DFT results

Task: estimate the r2SCAN with HSE06 band edges result for a Br_C center in 3C-carborundum.
Answer: transition level above valence band (+2/+1) 1.78 eV and transition level below conduction band (+2/+1) 0.45 eV

Task: estimate the r2SCAN result for a W_Hf center in monoclinic hafnium(IV) oxide (net spin 2 μB at charge -2 and 1 μB at charge -3, in a metastable form at charge -2) (remark: one charge is never the lowest (negative U); the same atoms are lower as another defect; this method missed its lab check).
Answer: transition level above valence band (-2/-3) 4.34 eV and transition level below conduction band (-2/-3) 0.25 eV